RPA@r2SCAN gives InAlNi2Ta2 (P-4m2) a heat of formation of -0.17 eV atom⁻¹.
r2SCAN predicts that Zn3Pt4Mn (Pmmm) has a density of electronic states g(E) within roughly 0.2 eV on either side of the Fermi level of 0.218 states/eV per atom, a spin polarisation in the vicinity of the Fermi level of -10.46 % and a largest local magnetic moment (spin contribution) of 4.177 μB.
r2SCAN predicts that Sn2CaBaO6 (R32) has an average volume per atom of 13.5 Å³/atom.
rev-vdW-DF2+SOC gives cubic NiO a highest atom-resolved orbital moment mL in absolute value of 0.129 μB.